When a substitutional nitrogen impurity (N_O) in amorphous In-Ga-Zn-O of composition In:Ga:Zn = 2:1:1 (site mean) is calculated with HISS (remark: a learned potential made the glass; not checked against measurements, and a related check on crystals missed; a single hole may be bound too weakly), the effective correlation energy U_eff is 0.15 eV.

We ran r²SCAN on interstitial O near the interface of amorphous HfO2 on amorphous InGaZn4O7 (2.8 Å into the amorphous InGaZn4O7 from interface 1, bonded to 1 In + 1 O + 1 Zn at charge +1, bonded to 1 Ga + 3 Zn at charge -2) (remark: one site in one model; the defect moves or rebonds away from this site; its depth differs with its charge; the same calculation in HSE06 missed its lab check) and found that its effective correlation energy U for defect charge q = 0 is 0.87 eV and its effective correlation energy U for defect charge q = -1 is -0.19 eV.

We ran HSE on a substitutional nitrogen impurity (N_O) in amorphous In-Ga-Zn-O of composition In:Ga:Zn = 4:2:3 (O position, pre-defect bond distances (Å): 1.82 (Ga), 1.97 (Zn), 2.02 (Zn), 2.26 (In)) (remark: a learned potential made the glass; not checked against measurements, and a related check on crystals missed; a single hole may be bound too weakly; one site in one model) and found that its effective correlation energy U_eff is -0.19 eV.

We ran HSE on the self-trapped-hole peroxide state (q = +2) in amorphous Ga2O3 (on atoms within a few Å of an O site at the top of the valence band, originally bonded to Ga at 1.78 Å, Ga at 1.78 Å) (remark: a learned potential made the glass; not checked against measurements, and a related check on crystals missed; a single hole may be bound too weakly; one site in one model) and found that its effective correlation energy U_eff is -0.93 eV.

We ran HISS on the N-for-O substitution in amorphous In-Ga oxide with 1 In to every 2 Ga (3-fold O site, pre-defect bonds to Ga of 1.88/1.91/1.95 Å) (remark: a learned potential made the glass; not checked against measurements, and a related check on crystals missed; a single hole may be bound too weakly; one site in one model) and found that its effective correlation energy U_eff is 0.46 eV.

When a single O2 molecule in an interstitial position in amorphous In2O3 (site beside a cavity, triplet O2 when q = 0, metal-bonded through only one O, O–In bond length 2.54 Å) is calculated with DD-PBE0 (remark: a learned potential made the glass; not checked against measurements, and a related check on crystals missed; one site in one model), the effective correlation energy U_eff is 0.51 eV.

When one N atom replacing one O atom in a-InGaZnO4 at a reduced density of 4.75 g/cm³ (on O site, pre-defect bond distances to Ga/Zn/In = 1.83/2.00/2.06 Å) is calculated with HSE06 (relaxed in HSE06) (remark: a learned potential made the glass; not checked against measurements, and a related check on crystals missed; one site in one model), the effective correlation energy U_eff is 0.88 eV.

We ran DD-PBE0 on N on O's site in amorphous In-Ga oxide (In:Ga = 2:1) (at an O site originally bonded to In at 2.08 Å, In at 2.14 Å, In at 2.15 Å, In at 2.40 Å) (remark: a learned potential made the glass; not checked against measurements, and a related check on crystals missed; a single hole may be bound too weakly; one site in one model) and found that its effective correlation energy U_eff is 0.62 eV.

We ran HISS on a dangling bond of O3≡Si• type near the Si(001)/SiO2 interface (3.1 Å from interface 1 on the amorphous SiO2 side) (remark: one site in one model; the same calculation in HSE06 missed its lab check) and found that its effective correlation energy U for defect charge q = 0 is 1.47 eV.

When Ti substituting for Hf near the a-HfO2/a-SiO2 interface (within a-HfO2, 0.4 Å beyond interface 2, first shell of 7 O) is calculated with HISS (remark: one site in one model; includes a wider rearrangement of the stack; not converged with the cell's size; the same calculation in HSE06 missed its lab check), the effective correlation energy U for defect charge q = -2 is 0.35 eV and the effective correlation energy U for defect charge q = -3 is 0.23 eV.

When N vacancy close to the Al0.25Ga0.75N(0001)/Al2O3 interface (Al0.25Ga0.75N (000-1) N-face against Al2O3, interface 2, 6.1 Å into Al0.25Ga0.75N, site bonded to 1 Al + 3 Ga) is calculated with HISS (remark: one site in one model; the same calculation in HSE06 missed its lab check), the effective correlation energy U for defect charge q = +2 is -0.04 eV, the effective correlation energy U for defect charge q = +1 is 2.87 eV and the effective correlation energy U for defect charge q = 0 is 0.23 eV.

We ran HISS on a Si vacancy near the SiO2/4H-SiC interface, with SiO2 on both polar faces (0.7 Å into the 4H-SiC from interface 1, the Si face, (0001), of 4H-SiC against SiO2, at a site bonded to 3 C + 1 O) (remark: one site in one model; not converged with the cell's size; the same calculation in HSE06 missed its lab check) and found that its effective correlation energy U for defect charge q = -3 is 0.74 eV.

When V_O near the Si4O5N2/Si(001) interface (within a-Si4O5N2, 2.8 Å beyond interface 1, first shell of 2 Si) is calculated with HSE (remark: one site in one model; includes a wider rearrangement of the stack; not converged with the cell's size; this method missed its lab check), the effective correlation energy U for defect charge q = +1 is -0.56 eV.

When N on O's site in amorphous In-Ga oxide (In:Ga = 3:1) (mean over sites) is calculated with HISS (remark: a learned potential made the glass; not checked against measurements, and a related check on crystals missed; a single hole may be bound too weakly), the effective correlation energy U_eff is -0.13 eV.

When interstitial O in amorphous In-Ga-Zn oxide (In:Ga:Zn = 1:4:1) (at a site where it rests at charge 0 as a peroxide ion, with O bonded to Zn at 1.96 Å, Ga at 2.08 Å, and O bonded to Ga at 1.88 Å, Zn at 2.08 Å) is calculated with r²SCAN (remark: a learned potential made the glass; not checked against measurements, and a related check on crystals missed; a single hole may be bound too weakly; one site in one model), the effective correlation energy U_eff is -0.10 eV.

We ran HSE on near-interfacial O_i defect in an a-HfO2/a-InGaZnO4 stack (0.5 Å into the amorphous HfO2 from interface 1, bonded to 1 O + 1 Zn at charge +2, bonded to 1 Hf + 1 In + 1 Zn at charge -2) (remark: one site in one model; a broken-symmetry spin state; its depth differs with its charge; this method missed its lab check) and found that its effective correlation energy U for defect charge q = +1 is 0.62 eV.

We ran TASK on a Si dangling bond (backed by three Si) near the interface of HfO2/SiO2 on Si(001) (model 2) (0.6 Å into the Si from interface 4, the lower (001) face of Si against SiO2) (remark: one site in one model; the same calculation in HSE06 failed its lab check) and found that its effective correlation energy U for defect charge q = 0 is 1.01 eV.

We ran r²SCAN on the N-for-O substitution in amorphous In-Zn oxide with 1 In to every 3 Zn (O site originally coordinated by Zn (2.02 Å) and three In (2.11, 2.11 and 2.45 Å)) (remark: a learned potential made the glass; not checked against measurements, and a related check on crystals missed; a single hole may be bound too weakly; one site in one model) and found that its effective correlation energy U_eff is 0.38 eV.

When a germanium dangling bond with three silicon neighbors near the interface between SiO2 and relaxed Si0.75Ge0.25(001) (z = 0.6 Å into Si0.75Ge0.25, with z = 0 at interface 2) is calculated with HISS (remark: one site in one model; the same calculation in HSE06 failed its lab check on Si and SiC), the effective correlation energy U for defect charge q = 0 is 1.16 eV.

When oxygen interstitial defect in amorphous In-Ga-Zn oxide of metal composition In:Ga:Zn = 2:3:1 (at a site where it rests at charge 0 as a peroxide ion, with O bonded to Ga at 2.11 Å, In at 2.20 Å, In at 2.54 Å, and O bonded to Ga at 2.16 Å, In at 2.17 Å, In at 2.48 Å) is calculated with HSE (remark: a learned potential made the glass; not checked against measurements, and a related check on crystals missed; a single hole may be bound too weakly; one site in one model; includes a lasting rearrangement of the glass; a lower form of another sort isn't counted), the effective correlation energy U_eff is -0.94 eV.

When vacant O site near the boundary between non-crystalline Al2O3 and non-crystalline In3GaZn2O8 (a-In3GaZn2O8 side, 0.6 Å from interface 2, local coordination 1 Al + 1 Ga + 1 In) is calculated with HISS (remark: one site in one model; not converged with the cell's size; a lower structure may be missing; the same calculation in HSE06 missed its lab check), the effective correlation energy U for defect charge q = +1 is -0.57 eV.

We ran TASK on vacant O site near the boundary between non-crystalline Al2O3 and non-crystalline SiO2 (within a-SiO2, 4.7 Å beyond interface 1, first shell of 2 Si) (remark: one site in one model; a lower state of another sort isn't counted; the same calculation in HSE06 missed its lab check) and found that its effective correlation energy U for defect charge q = +1 is -2.50 eV.

When H at an interstitial site near the interface between the MoS2 monolayer and its amorphous HfO2 overlayer (at a depth of 4.3 Å in amorphous HfO2 from interface 1, bonded to 1 Hf + 1 O for q = +1 and to 2 Hf for q = -1) is calculated with TASK (remark: one site in one model; its depth differs with its charge; the same calculation in HSE06 missed its lab check), the effective correlation energy U for defect charge q = 0 is -4.10 eV.

When N vacancy close to the GaN(1-100)/SiO2 interface (GaN side of interface 2, depth 1.8 Å, 4 Ga first neighbours) is calculated with TASK (remark: one site in one model; the defect moves or rebonds away from this site; a charge may be bound only by the small cell; the same calculation in HSE06 missed its lab check), the effective correlation energy U for defect charge q = +2 is 1.42 eV and the effective correlation energy U for defect charge q = +1 is 3.83 eV.